{"compound": "monoclinic SnSeS", "space_group": "No. 12", "method": "r2SCAN+rVV10 and r2SCAN", "wavenumber of the most intense infrared band [cm⁻¹]": 193, "IR intensity of the most intense mode [km/mol]": 378, "sum of IR intensities [km/mol]": 993, "max. polar LO freq. [cm⁻¹]": 324}
{"compound": "PbB5O7F3", "space_group": "Cmc21", "method": "r²SCAN", "wavenumber of the most intense infrared band [cm⁻¹]": 997, "IR intensity of the most intense mode [km/mol]": 2239, "sum of IR intensities [km/mol]": 14030, "max. polar LO freq. [cm⁻¹]": 1479}
{"compound": "hexagonal lithium iodate", "space_group": "No. 173", "method": "r²SCAN", "wavenumber of the most intense infrared band [cm⁻¹]": 756, "IR intensity of the most intense mode [km/mol]": 1028, "sum of IR intensities [km/mol]": 2695, "max. polar LO freq. [cm⁻¹]": 840}
{"compound": "Mn2SiO4", "space_group": "Pnma", "method": "r2SCAN+U and HSE06", "wavenumber of the most intense infrared band [cm⁻¹]": 861, "IR intensity of the most intense mode [km/mol]": 747, "sum of IR intensities [km/mol]": 4367, "max. polar LO freq. [cm⁻¹]": 1027}
{"compound": "monoclinic sodium zinc orthophosphate", "space_group": "No. 14", "method": "r²SCAN", "wavenumber of the most intense infrared band [cm⁻¹]": 1043, "IR intensity of the most intense mode [km/mol]": 874, "sum of IR intensities [km/mol]": 3566, "max. polar LO freq. [cm⁻¹]": 1161}
{"compound": "triclinic LiZnBO3", "space_group": "No. 2", "method": "r²SCAN", "wavenumber of the most intense infrared band [cm⁻¹]": 1255, "IR intensity of the most intense mode [km/mol]": 1223, "sum of IR intensities [km/mol]": 4019, "max. polar LO freq. [cm⁻¹]": 1398}
{"compound": "monoclinic AgCd2InS4", "space_group": "No. 8", "method": "r2SCAN+rVV10 and r2SCAN", "wavenumber of the most intense infrared band [cm⁻¹]": 221, "IR intensity of the most intense mode [km/mol]": 398, "sum of IR intensities [km/mol]": 2089, "max. polar LO freq. [cm⁻¹]": 343}
{"compound": "orthorhombic Al5O3N3", "space_group": "No. 25", "method": "r²SCAN", "wavenumber of the most intense infrared band [cm⁻¹]": 676, "IR intensity of the most intense mode [km/mol]": 1762, "sum of IR intensities [km/mol]": 9044, "max. polar LO freq. [cm⁻¹]": 1083}
{"compound": "orthorhombic KVO2(SO4)", "space_group": "No. 19", "method": "r²SCAN", "wavenumber of the most intense infrared band [cm⁻¹]": 578, "IR intensity of the most intense mode [km/mol]": 1527, "sum of IR intensities [km/mol]": 7848, "max. polar LO freq. [cm⁻¹]": 1296}
{"compound": "wurtzite lithium iodide", "method": "r2SCAN+rVV10 and r2SCAN", "wavenumber of the most intense infrared band [cm⁻¹]": 274, "IR intensity of the most intense mode [km/mol]": 311, "sum of IR intensities [km/mol]": 475, "max. polar LO freq. [cm⁻¹]": 339}
{"compound": "trigonal CaCd2Sb2", "space_group": "No. 164", "method": "r2SCAN+rVV10 and r2SCAN", "wavenumber of the most intense infrared band [cm⁻¹]": 150, "IR intensity of the most intense mode [km/mol]": 857, "sum of IR intensities [km/mol]": 1428, "max. polar LO freq. [cm⁻¹]": 194}
{"compound": "triclinic Y2Co(SO4)2(TeO3)2", "space_group": "No. 2", "method": "r2SCAN+U and HSE06", "wavenumber of the most intense infrared band [cm⁻¹]": 1161, "IR intensity of the most intense mode [km/mol]": 2262, "sum of IR intensities [km/mol]": 14575, "max. polar LO freq. [cm⁻¹]": 1227}
{"compound": "orthorhombic Cu2HgSiSe4", "space_group": "No. 31", "method": "r²SCAN", "wavenumber of the most intense infrared band [cm⁻¹]": 379, "IR intensity of the most intense mode [km/mol]": 418, "sum of IR intensities [km/mol]": 1519, "max. polar LO freq. [cm⁻¹]": 417}
{"compound": "CsLuS2", "space_group": "R-3m", "method": "r2SCAN+rVV10 and r2SCAN", "wavenumber of the most intense infrared band [cm⁻¹]": 178, "IR intensity of the most intense mode [km/mol]": 1046, "sum of IR intensities [km/mol]": 1370, "max. polar LO freq. [cm⁻¹]": 297}
{"compound": "FeMoO4Cl", "space_group": "P4/nmm", "method": "r2SCAN+U and HSE06", "wavenumber of the most intense infrared band [cm⁻¹]": 814, "IR intensity of the most intense mode [km/mol]": 5076, "sum of IR intensities [km/mol]": 7857, "max. polar LO freq. [cm⁻¹]": 993}
{"compound": "Ba2(PO4)I", "space_group": "P21/c", "method": "r²SCAN", "wavenumber of the most intense infrared band [cm⁻¹]": 1051, "IR intensity of the most intense mode [km/mol]": 869, "sum of IR intensities [km/mol]": 3991, "max. polar LO freq. [cm⁻¹]": 1096}
{"compound": "Cu2CdSiSeS3", "space_group": "Cm", "method": "r²SCAN", "wavenumber of the most intense infrared band [cm⁻¹]": 469, "IR intensity of the most intense mode [km/mol]": 571, "sum of IR intensities [km/mol]": 2162, "max. polar LO freq. [cm⁻¹]": 519}
{"compound": "monoclinic MgCdO2", "space_group": "No. 8", "method": "r²SCAN", "wavenumber of the most intense infrared band [cm⁻¹]": 366, "IR intensity of the most intense mode [km/mol]": 362, "sum of IR intensities [km/mol]": 2040, "max. polar LO freq. [cm⁻¹]": 630}
{"compound": "rhombohedral CaBi2ZrO6", "space_group": "No. 146", "method": "r²SCAN", "wavenumber of the most intense infrared band [cm⁻¹]": 283, "IR intensity of the most intense mode [km/mol]": 1766, "sum of IR intensities [km/mol]": 10725, "max. polar LO freq. [cm⁻¹]": 649}
{"compound": "orthorhombic barium aluminum oxide", "space_group": "No. 19", "method": "r²SCAN", "wavenumber of the most intense infrared band [cm⁻¹]": 839, "IR intensity of the most intense mode [km/mol]": 550, "sum of IR intensities [km/mol]": 4268, "max. polar LO freq. [cm⁻¹]": 955}
{"compound": "Ca3MnO4", "space_group": "C2/m", "method": "r2SCAN+U and HSE06", "wavenumber of the most intense infrared band [cm⁻¹]": 275, "IR intensity of the most intense mode [km/mol]": 1201, "sum of IR intensities [km/mol]": 5548, "max. polar LO freq. [cm⁻¹]": 580}
{"compound": "rhombohedral Tl2AgI3", "space_group": "No. 148", "method": "r2SCAN+rVV10 and r2SCAN", "wavenumber of the most intense infrared band [cm⁻¹]": 55, "IR intensity of the most intense mode [km/mol]": 166, "sum of IR intensities [km/mol]": 436, "max. polar LO freq. [cm⁻¹]": 134}
{"compound": "BaAgAuSnSe4", "space_group": "C2", "method": "r2SCAN+rVV10 and r2SCAN", "wavenumber of the most intense infrared band [cm⁻¹]": 126, "IR intensity of the most intense mode [km/mol]": 140, "sum of IR intensities [km/mol]": 968, "max. polar LO freq. [cm⁻¹]": 248}
{"compound": "sphalerite zinc telluride", "method": "r2SCAN+rVV10 and r2SCAN", "wavenumber of the most intense infrared band [cm⁻¹]": 181, "IR intensity of the most intense mode [km/mol]": 271, "sum of IR intensities [km/mol]": 271, "max. polar LO freq. [cm⁻¹]": 207, "experimental value": "zone-centre LO phonon 205 cm⁻¹ (zincblende)"}